First-principles data

[DD-PBE0 on HSE06 geometries] A-lanthanum oxide, nearest-neighbor Si_La–Ge_La pair, charge +1, spin 1/2, about C1 symmetry, nucleus: La with 7 O at 2.33 to 2.76 Å, 3.44 Å from the atom with the most spin, mean of 2 alike (remark: this charge is never the stable one): net spin on the atom (in its Voronoi cell) = 0.003 electrons
[G0W0@ωB97X-D3(BJ)//ωB97X-D3(BJ)] gaseous Ir(CO)4, name: tetracarbonyliridium (remark: not checked against measurements): binding energy of occupied level 13 (counted from the highest, with levels of like energy grouped) = 19.5 eV, binding energy of occupied level 14 (counted from the highest, with levels of like energy grouped) = 20.2 eV, binding energy of occupied level 15 (counted from the highest, with levels of like energy grouped) = 35.1 eV
[RPBE//rev-vdW-DF2] reaction 2 Ru(Me-amd)2(CO)2(g) + 3 SiH4(g) → Ru2Si3(s) + 4 CH3NCCH2(g) + 4 HCN(g) + 4 CO(g) + 12 H2(g), Me-amd: N,N'-dimethylacetamidinate (remark: this method missed its lab check, putting depositions too far uphill): electronic reaction energy = 11.69 eV, reaction free energy with each gas at 1 bar (200 °C) = -3.18 eV, reaction free energy with each gas at 1 bar (300 °C) = -5.78 eV, reaction free energy with each gas at 1 bar (400 °C) = -8.41 eV
[CCSD(T)//PBE0-D3(BJ)] gas-phase reaction IrHCl2 → IrCl + HCl (remark: not checked against measurements; spin-orbit coupling is treated only roughly; the program warned about an electronic state): reaction enthalpy at 298 K = 236.3 kJ/mol
[HSE06 on r2SCAN geometries] indium gallium oxide (amorphous, 1 In per 2 Ga), Ga atom (bonded to 4 O; to 5 O without the defect; 2.32 Å from the defect) at an O vacancy (charge +2; the missing O was bonded to 2 In and 2 Ga; nearest metals Ga at 2.3 Å, In at 2.4 Å, Ga at 2.4 Å, In at 2.4 Å and Ga at 3.3 Å) (remark: such values missed their lab check; a learned potential made the glass): quadrupole coupling C_Q of ⁷¹Ga = -12.2 MHz
[HISS] interstitial O near the interface of HfO2 on Si(001), 0.5 Å into the amorphous HfO2 from interface 1, the upper (001) face of Si against HfO2, bonded to 1 Hf + 2 Si at charge 0, bonded to 1 Hf + 1 Si at charge -2, Fermi level at the VBM of Si, against O2 molecules (remark: one site in one model; includes a wider rearrangement of the stack; not converged with the cell's size; not checked against measurements): formation energy (charge -2) = -0.66 eV
[r2SCAN+rVV10] isolated Cd atom on substrate-free 1T-ZrS2 single layer with a cross-layer S vacancy pair on nearest-neighbour top and bottom sites, at the energy maximum along the penetration reaction coordinate: deformation energy of the sheet = 0.60 eV
[RPBE on r2SCAN geometries] Ru2Al3 (I4/mmm), Pt on Al's site, the lowest of the inequivalent sites (remark: not checked against measurements): solution energy (against bulk Pt and bulk Al) = 1.32 eV
[HISS] interstitial O atom near the interface of HfO2 with GaN(0001), 3.3 Å into the GaN from interface 1, the Ga face, (0001), of GaN against HfO2, bonded to 4 Ga at charge +2, bonded to 2 Ga + 1 N at charge 0 (remark: one site in one model; includes a wider rearrangement of the stack; the defect moves or rebonds away from this site; the same calculation in HSE06 missed its lab check): effective correlation energy U (charge +1) = 0.13 eV
[DFT-PBEsol] interstitial O at the C54-TiSi2(001)/N-terminated TiN(111) coincidence interface, 1.38 nm² per solute atom, 7:19 coincidence of surface unit cells, 4.2° in-plane rotation, strain in TiN of -3.1% and -3.6%, a-axis shortest and c-axis longest (remark: the same calculation in r2SCAN missed its lab check; an idealized interface, with no sites tried inside the TiN; may depend strongly on the coverage; the fracture surfaces are metastable; the conductor would break within itself first): Rice-Wang change in the work of separation per solute atom (negative if embrittling) (solute on the TiSi2 fracture surface) = -1.78 eV
[HSE06 on r2SCAN geometries] amorphous In-Ga-Zn oxide (In:Ga:Zn = 2:1:3), In atom (bonded to 5 O at 2.05 to 2.26 Å), defect-free, quenched sample 6 (remark: such values missed their lab check, which had only other elements; a learned potential made the glass): quadrupole coupling C_Q of ¹¹⁵In = -391 MHz
[optB88-vdW//rev-vdW-DF2] reaction Ti(N(CH3)2)2Cl2* → Ti(N(CH3)2)2Cl* + Cl* on Al-terminated Al3Ti(110) precovered with 2.9 N(CH3)2 per nm², periodic surface cell of 1.4 square nanometres (remark: the same calculation in rev-vdW-DF2 missed its lab check on clean surfaces' barriers; the layer rearranges into a higher form than its reference, and a lower one may exist; the barrier may be too high, as the path starts above the reactants' lowest state; the program warned about an electronic state): activation barrier from the adsorbed reactant = 0.56 eV
[DFT (r2SCAN)] amorphous phase of In-Ga-Zn-O with 3:2:1 cation stoichiometry, In atom (bonded to 6 O; 3.80 Å from the defect) at an O vacancy holding two H (charge +2; as one H on metal and a hydroxyl; the missing O was bonded to 2 In and 1 Ga; nearest metals In at 2.0 Å, In at 2.1 Å, Ga at 2.8 Å, Ga at 3.0 Å and Ga at 3.4 Å) (remark: such values missed their lab check, which had only other elements; a learned potential made the glass): quadrupole coupling C_Q of ¹¹⁵In = -126 MHz, field-gradient asymmetry η = 0.22
[optB86b-vdW] bilayer AlSe (GaSe type), antiparallel, AbbA CbbC, stacking listed bottom to top, anions in uppercase (remark: not checked against measurements): calculated band gap = 1.72 eV
[DFT (r2SCAN)] amorphous phase of In-Ga-Zn-O with 1:2:1 cation stoichiometry, O atom (bonded to 2 Ga and 2 Zn; 3.25 Å from the defect) at an O vacancy holding one H (charge -1; as H on metal; the missing O was bonded to 1 In, 1 Ga and 1 Zn; nearest metals Ga at 1.6 Å, Zn at 1.7 Å, In at 2.5 Å, Zn at 3.2 Å and Ga at 3.2 Å) (remark: not checked against measurements; a learned potential made the glass; metals trap two of the electrons, and in HSE06 such forms are almost never as stable as charge +1; without the cell's charged background, about 0.2 eV higher per unit of positive charge; with the core hole its sign may differ): initial-state O 1s binding-energy shift (relative to its element's mean in the defect-free film) = 0.20 eV, initial-state O 1s binding-energy shift (relative to the same atom without the defect) = -0.37 eV
[DFT (r2SCAN)] purple plague (Fm-3m, no. 225), Fe diffusing by the vacancy mechanism, on the Al sublattice, in a pair with one Al vacancy (remark: not checked against measurements; a lower path may be missing; activation energies built on it missed their lab check): migration barrier (in all three dimensions) = 1.02 eV, top of the highest hop in which the guest moves (above the lowest guest-vacancy pair) = 0.82 eV
[optB88-vdW//rev-vdW-DF2] SiH3Cl* on acac-precovered Si-terminated CoSi2(111) (3.4 acac per nm²), 1.49 nm² cell, acac: acetylacetonate (remark: the same calculation in rev-vdW-DF2 missed its lab check on clean surfaces; the layer has a lower arrangement that the search missed; the clean surface's cell may differ in width): change in adsorption energy from the clean surface (positive if weaker) = 0.05 eV
[r2SCAN+rVV10] shorted metal/ferroelectric/metal capacitor with a tetragonal BaTiO3 (001) film (space group P4mm) between a SrO-ended SrRuO3(001) bottom contact and an Al(001) top contact, 17 cation planes ending in TiO2, cubic perovskite SrRuO3 and fcc Al electrodes coherently matched to the film, abrupt single-domain model, P pointing from the top interface toward the bottom after self-switching from the opposite polarity (remark: not checked against measurements; an electrode reconstructed): out-of-plane strain in the film's middle (relative to the bulk at the same in-plane lattice) = 0.2 %
[HSE06-D3(BJ) on r2SCAN+rVV10 geometries] one HF molecule on suspended monolayer hexagonal BN with a 13-atom hole of the three rings around one B whose 9 rim atoms are each passivated by one H (remark: r2SCAN+rVV10 missed its lab check on the few such cases measured; partly strain, at r2SCAN+rVV10's lattice constant): barrier to pass through the sheet from its physisorption well = 0.162 eV
[PBEsol on HSE06 geometries] monoclinic hafnium oxide, vanadium-for-Hf substitution, charge -1, spin 1, about C1 symmetry, nucleus: Hf with 7 O at 2.07 to 2.26 Å, 3.39 Å from the atom with the most spin, mean of 2 alike (remark: hardly checked against measurements for such a metal; the isotropic part lacks core polarization): isotropic ¹⁷⁷Hf hyperfine coupling a = 4.61 MHz, axial ¹⁷⁷Hf hyperfine coupling b (A∥ = a + 2b) = 0.18 MHz
[HISS] O_i near the amorphous SiO2/amorphous InGaZnO4 interface, model 2, host a-SiO2, depth from interface 2: 0.4 Å, bonded neighbors: 2 O at q = +2, 1 Si and 2 Zn at q = -2 (remark: one site in one model; includes a wider rearrangement of the stack; the same calculation in HSE06 missed its lab check): effective correlation energy U (charge 0) = 0.21 eV
[RPBE on rescaled rev-vdW-DF2 geometries] interstitial S atom beneath the Ru(10-10) surface, S in its lowest-energy position at 2.15–4.3 Å depth, 1.4 atoms nm⁻² (remark: the same calculation in rev-vdW-DF2 missed its lab check on pure metals; metastable, as a structure with a displaced host atom lies lower): absorption energy (S taken from gaseous H2S minus H2, negative if exothermic) = 3.96 eV, energy relative to S on the surface = 6.21 eV
[hybrid DFT (HSE06)] Sn on Ga's site near the interface of amorphous Al2O3 on amorphous InGa3Zn2O8, 0.7 Å into the amorphous InGa3Zn2O8 from interface 1, at a site bonded to 4 O (remark: one site in one model; shallow levels aren't counted; includes a wider rearrangement of the stack): stable charge with the Fermi level at the VBM of amorphous InGa3Zn2O8 = 1 e, stable charge with the Fermi level at the CBM of amorphous InGa3Zn2O8 = -1 e
[binary-encounter-Bethe (BEB) theory on G0W0 levels//ωB97X-D3(BJ)] gaseous AlH2(NEt2), name: (diethylamido)dihydridoaluminium (remark: not checked against measurements): total electron-impact ionization cross section at 70 eV = 18.2 Å², total electron-impact ionization cross section at 100 eV = 17.5 Å², total electron-impact ionization cross section at 200 eV = 13.6 Å², total electron-impact ionization cross section at 500 eV = 7.81 Å², total electron-impact ionization cross section at 1000 eV = 4.69 Å²